Calculated properties

HoRh2Sn [I4/mmm], (112) surface by the study of adsorption in HSE06+D4 (starting from r2SCAN's structures) => H* adsorption energy ΔE_ads (hybrid DFT, HSE06+D4) -0.76 eV, S* adsorption energy ΔE_ads (hybrid DFT, HSE06+D4) -2.17 eV, difference in adsorption energies ΔE_ads(H) − ΔE_ads(S) from D4-corrected HSE06 1.40 eV
LiInAl4S8 [F-43m] by r2SCAN meta-GGA => formation energy per atom -1.23 eV/atom